Simulation summary

Calculations on Cl replacing S (site 1 of 2) in trigonal ordered AlTe0.25Se0.25S0.5 (P3m1) (substituted fraction x = 1/8) with PBE+D4 (remark: doubtful: it includes the strain energy of another functional's geometry) yield a substitution energy of 0.93 eV.

With LDA, we obtain for Cl substituting for Se in Cd2SeTe (P3m1) (1 in 9) (remark: doubtful) a substitution energy of 0.13 eV.

Calculations on Zn substituting for Al in AlSb (P3m1) (1 in 18) with PBE (remark: doubtful) yield a substitution energy of 0.51 eV.

Calculations on Al substituting for Fe in Fe2CoPd (P4/mmm) (1 in 16) with PBEsol yield a substitution energy of -1.52 eV.

Calculations on B replacing Si (site 2 of 3) in rhombohedral W2Si3C5 (R3m) (substituted fraction x = 1/12) with BLYP (remark: doubtful: it includes the strain energy of another functional's geometry) yield a substitution energy of 1.14 eV.

With SevenNet-l3i5 (machine-learned potential), we obtain for Se substituting for S in AgBiS (Pnma) (1 in 8) (remark: doubtful: it relaxed to a cell whose proportions differ from the given one's by over 8%) a substitution energy of -0.06 eV.

Calculations on Sn substituting for Sb (site 1 of 5) in Ga2Al3Sb5 (Cm) (1 in 15) with LDA (remark: doubtful) yield a substitution energy of 0.62 eV.

With r²SCAN, we obtain for Cd substituting for Ga in In3GaSbP3 (R3m) (1 in 4) (remark: doubtful) a substitution energy of 0.83 eV.

Calculations on Nb replacing Hf in tetragonal ordered BaHf0.5Zr0.5O3 (P4/mmm) (substituted fraction x = 1/4) with r²SCAN (remark: doubtful) yield a substitution energy of 3.23 eV.

With PBE, we obtain for Ge replacing Si (site 2 of 2) in monoclinic ordered MgSn0.25Si0.75N2 (C2) (substituted fraction x = 1/6) a substitution energy of 2.15 eV.

With optB88-vdW, we obtain for Sn substituting for Al (site 3 of 4) in Al4Se3S (P3m1) (1 in 16) (remark: doubtful: it includes the strain energy of another functional's geometry) a substitution energy of 1.90 eV.

With SevenNet-0 (machine-learned potential), we obtain for N replacing O in α-silver gallium oxide (substituted fraction x = 1/14) a substitution energy of 4.03 eV.

Calculations on In replacing Zn in B3 zinc oxide (substituted fraction x = 1/16) with PBE+D3(BJ) (remark: doubtful: it includes the strain energy of another functional's geometry) yield a substitution energy of 0.79 eV.

With PBE, we obtain for O replacing P (next to 1 Si and 3 Zn) in rhombohedral zinc silicon phosphide (R3m) (substituted fraction x = 1/14) (remark: doubtful: it includes the strain energy of another functional's geometry) a substitution energy of -2.64 eV.

Calculations on Al replacing Si (next to 4 Sn) in orthorhombic ordered Si0.5Sn0.25Ge0.25 (Pmm2) (substituted fraction x = 1/12) with r²SCAN yield a substitution energy of 0.44 eV.

With PBEsol, we obtain for In substituting for Sc (site 1 of 3) in Sc5AlN6 (C2/m) (1 in 10) a substitution energy of 4.81 eV.

Calculations on Sb replacing S (site 2 of 3) in monoclinic ZnCd5S5Se (P2) (substituted fraction x = 1/10) with PBE+D3 (remark: doubtful: it includes the strain energy of another functional's geometry) yield a substitution energy of 2.34 eV.

Calculations on Sn substituting for In (next to 4 Sb) in In3Ga3P2Sb4 (P2) (1 in 6) with PET-MAD-S 1.6+D3(BJ) (machine-learned potential) yield a substitution energy of 0.51 eV.

Calculations on Cu replacing Ir (next to 3 Ga and 6 Th) in trigonal GaIrTh (P31m) (substituted fraction x = 1/9) with r²SCAN yield a substitution energy of 1.59 eV.

With vdW-DF-cx, we obtain for Pb replacing In in CuPt-ordered In0.5Ga0.5Sb (substituted fraction x = 1/7) (remark: doubtful: it includes the strain energy of another functional's geometry) a substitution energy of 0.72 eV.

Calculations on Ge replacing Al in layered hexagonal aluminum nitride (P63/mmc) (substituted fraction x = 1/16) with PBEsol yield a substitution energy of 4.96 eV.

With PBE, we obtain for Hf substituting for Zr in monoclinic ZrO2 (P21/c) (1 in 8) (remark: doubtful: it includes the strain energy of another functional's geometry) a substitution energy of 0.01 eV.

Calculations on F replacing O (site 2 of 6) in trigonal ZnCuO2 (P3m1) (substituted fraction x = 1/18) with r²SCAN yield a substitution energy of -1.52 eV.

With MACE-MPA-0 (machine-learned potential), we obtain for Ga replacing Si in orthorhombic manganese silicon nitride (Pna21) (substituted fraction x = 1/8) a substitution energy of 2.10 eV.

With r2SCAN+rVV10, we obtain for P substituting for S (4-fold site) in PbSbS2Br (C2/m) (1 in 12) a substitution energy of 1.86 eV.

With PBEsol, we obtain for N replacing O (next to 1 W) in tetragonal ordered W0.5Mo0.5O3 (P4mm) (substituted fraction x = 1/24) a substitution energy of 4.76 eV.

With MACE-MPA-0 (machine-learned potential), we obtain for Ga replacing Ge (site 1 of 2) in monoclinic ordered TiGe0.5Si1.5 (P2) (substituted fraction x = 1/6) a substitution energy of 0.17 eV.

With WC, we obtain for Ta replacing Mo in cubic MoTi (Pm-3m) (substituted fraction x = 1/16) (remark: doubtful: it includes the strain energy of another functional's geometry) a substitution energy of 0.25 eV.

With LDA, we obtain for Ga replacing Cd in tetragonal ordered Cd0.5Hg0.5S (P-4m2) (substituted fraction x = 1/8) a substitution energy of 0.12 eV.

With PBE+D3, we obtain for substitutional N in a sheet of carbon (substituted fraction x = 1/32) (remark: doubtful: it includes the strain energy of another functional's geometry) a substitution energy of 0.91 eV.

With PBEsol, we obtain for S replacing As (site 4 of 4) in triclinic ordered Ga0.5Al0.5As (P1) (substituted fraction x = 1/16) a substitution energy of 0.13 eV.

Calculations on Cu replacing Pb in rhombohedral SnNi3PbS2 (R-3m) (substituted fraction x = 1/4) with PBE yield a substitution energy of 1.07 eV.